{"compound": "Fe3CrV4O16", "space_group": "C2", "method": "r2SCAN+U", "remark": "the magnetic order is undecided", "net magnetic moment μ [μ_B/atom]": 0.00}
{"compound": "Zn4PSeSCl(010) surface", "space_group": "Pc", "method": "r²SCAN", "E_surf [J/m2]": 0.37}
{"compound": "SrCa2Cd2As2Se2", "space_group": "R-3m", "system": "neutral selenium vacancy defect, under selenium-rich conditions", "method": "r²SCAN", "formation energy [eV]": 5.13}
{"compound": "Hf12Os9Ag5", "space_group": "Cmmm", "method": "r²SCAN", "average volume per atom [Å^3/atom]": 17.5}
{"compound": "ScFe2SiC", "space_group": "Cmcm", "method": "r²SCAN", "highest magnetic moment on any atom [Bohr magnetons]": 1.62, "saturation magnetic polarisation Js [T]": 0.00, "absolute value of the spin polarization at EF [%]": 0.00, "min(E_non-FM) − EFM [meV per magnetic atom]": -81}
{"compound": "KGdHfO4", "space_group": "Pbcm", "method": "r²SCAN", "average volume per atom [Å^3/atom]": 15.2}
{"compound": "ZrAl26B54", "space_group": "P6/mmm", "method": "r²SCAN", "density [g/cm^3]": 3.30, "energy above the lowest-energy combination of other phases [meV per atom]": 34, "atomization energy per atom [eV atom⁻¹]": 5.42, "density of states at the Fermi energy [per eV per atom]": 0.14}
{"compound": "CuInPb2(001) surface", "space_group": "P4/nmm", "method": "r²SCAN", "workfunction [eV]": 3.86}